DFT results

1. calcite-type VBO3 in R-3c, transition: Curie: r²SCAN fit to orders, Monte Carlo Curie temperature by the fit to orders 87 K [experimental value: Curie temperature = 32.5 K (calcite type)]
2. CrF<sub>6</sub>KNi in #216, transition: Curie: r²SCAN fit to orders, Monte Carlo Curie temperature by the fit to orders 120 K
3. CoFe<sub>4</sub>MgO<sub>8</sub> in #216, transition: Curie: r²SCAN+U fit to orders, Monte Carlo Curie temperature by the fit to orders 165 K
4. MnCr3O6 in Ibca, transition: Curie: r²SCAN fit to orders, Monte Carlo Curie temperature by the fit to orders 148 K
5. MnCrTe2I in Pnma, transition: Curie: r²SCAN fit to orders, Monte Carlo Curie temperature by the fit to orders 291 K
6. As<sub>4</sub>F<sub>2</sub>Mn<sub>5</sub>Sr<sub>2</sub> in #115, transition: Curie: r²SCAN fit to orders, Monte Carlo Curie temperature by the fit to orders 522 K
7. Cs3Co4O8 in P-4, transition: Curie: r²SCAN+U fit to orders, Monte Carlo Curie temperature by the fit to orders 902 K
8. Br<sub>2</sub>Cl<sub>2</sub>CrRb<sub>2</sub> in #64: r²SCAN+rVV10 fit to orders, Monte Carlo Curie temperature by the fit to orders 199 K
9. CrO<sub>4</sub>V in #78, transition: Curie: r²SCAN+U fit to orders, Monte Carlo Curie temperature by the fit to orders 67 K
10. Co<sub>4</sub>Mn<sub>11</sub>O<sub>24</sub> in #8, transition: Curie: r²SCAN+U fit to orders, Monte Carlo Curie temperature by the fit to orders 209 K
11. FeKO<sub>3</sub> in #227, transition: Curie: r²SCAN+U fit to orders, Monte Carlo Curie temperature by the fit to orders 139 K
12. Ca<sub>3</sub>FeO<sub>4</sub> in #166, transition: Curie: r²SCAN+U fit to orders, Monte Carlo Curie temperature by the fit to orders 43 K